At the r²SCAN+rVV10 with the gap of HSE06, with independent particles level, chalcopyrite CdSiAs2 shows a k_film(365 nm) of 1.80 and a 365 nm refractive index (RI) of the film of 3.83.
At the r²SCAN with the gap of HSE06, with independent particles level, Os4Ge3Si [R3] shows a k_film(365 nm) of 2.15 and a 365 nm refractive index (RI) of the film of 4.01.
At the r²SCAN, with independent particles level, cubic Dy4PbSb3 [Pm-3m] shows a k_film(365 nm) of 1.90 and a 365 nm refractive index (RI) of the film of 2.86.
At the r²SCAN+U with the gap of HSE06, with independent particles level, RhWO4 [Cmmm] shows a k_film(365 nm) of 1.15 and a 365 nm refractive index (RI) of the film of 3.64.
At the r²SCAN with the gap of HSE06, with independent particles level, orthorhombic AgSi2As3 [Cmc2_1] shows a k_film(365 nm) of 2.13 and a 365 nm refractive index (RI) of the film of 3.83.
According to r²SCAN+U with the gap of HSE06, with independent particles, orthorhombic Rh2WO6 [Pbcn] has a k_film(365 nm) of 1.70 and a 365 nm refractive index (RI) of the film of 3.25.
At the r²SCAN, with independent particles level, tetragonal Zr6RuOs2 [I4/mmm] shows a k_film(365 nm) of 3.25 and a 365 nm refractive index (RI) of the film of 3.03.
At the r²SCAN with the gap of HSE06, with independent particles level, orthorhombic MnCoSi3 [Pbcn] shows a k_film(365 nm) of 2.02 and a 365 nm refractive index (RI) of the film of 3.64.